First-principles data

Compound	Symmetry	System	Functional	Formation energy [eV/atom]
Br8IrRbTl2	P2/m, No. 10	-	r2SCAN+rVV10	-0.77
Ge3S14Y6	P3, No. 143	-	r2SCAN	-1.68
B12I12Na2	P-1, No. 2	-	r2SCAN+rVV10	-0.41
Cu0.875Ag0.125GaS2	I-42d, No. 122	chemically disordered alloy	r2SCAN	-0.70
AgIn0.75Al0.25Te2	I-42d, No. 122	chemically disordered alloy	r2SCAN+rVV10	-0.34
ordered ZnGeAs1.5P0.5	C2, No. 5	-	r2SCAN	-0.24
Ca2NiRuO6	C2/m	-	r2SCAN	-2.01
Bi4InTe7	P-3m1, No. 164	-	r2SCAN+rVV10	-0.28
CuSeTe	Pnma, No. 62	-	r2SCAN+rVV10	-0.09
(Nb0.875Mo0.125)2O5	C2/c, No. 15	chemically disordered alloy	r2SCAN	-2.78
AlNb0.5Ta0.5O4	C2/m, No. 12	chemically disordered alloy	r2SCAN	-3.15
ordered Mg0.125Cd0.875Te	F-43m, No. 216	-	r2SCAN+rVV10	-0.58